CHGNet 0.3.0 (machine-learned potential) predicts that ScGaAl2O6 (R3) (biaxially strained by +1.5% in the (0001) plane) has a cell volume per atom of 10 Å^3/atom.
PET-OMAD-S (machine-learned potential) predicts that HfTi3O8 (C2/m) (+1% biaxial strain in the (100) plane) has a cell volume per atom of 11 Å^3/atom.